| compound | system | theory | remark | result |
|---|---|---|---|---|
| Be atom occupying an Ti site in amorphous Ti47N33O20 | site-averaged | r2SCAN | not checked against measurements; a learned potential made the glass; some hops differ from the host atom's; only 2 sites gave a value; sites were chosen for an easy hop of the host's atom | solute–vacancy binding energy for an adjacent Ti vacancy (positive = attraction) 0.21 eV; vacancy-hop activation energy relative to Ti self-diffusion (migration barrier difference minus binding energy) -0.82 eV |
| Pd atom occupying an Ti site in amorphous Ru50Ti50 | site-averaged | PBEsol on r²SCAN geometries | not checked against measurements; a learned potential made the glass; only 1 site gave a value; sites were chosen for an easy hop of the host's atom | solute–vacancy binding energy for an adjacent Ti vacancy (positive = attraction) 0.06 eV; barrier to jump into a neighbouring Ti vacancy 1.02 eV |
| Na atom occupying an Ti site in amorphous Ru50Ti50 | site-averaged | PBEsol on r²SCAN geometries | not checked against measurements; a learned potential made the glass; some hops don't start from their lowest state; only 1 site gave a value; sites were chosen for an easy hop of the host's atom | solute–vacancy binding energy for an adjacent Ti vacancy (positive = attraction) 0.02 eV |
| Sb on Ti's site in amorphous TiB2 | mean over sites | PBEsol on r²SCAN geometries | not checked against measurements; a learned potential made the glass; some hops differ from the host atom's; only 2 sites gave a value; sites were chosen for an easy hop of the host's atom | solute–vacancy binding energy for an adjacent Ti vacancy (positive = attraction) 0.69 eV; vacancy-hop activation energy relative to Ti self-diffusion (migration barrier difference minus binding energy) -1.00 eV |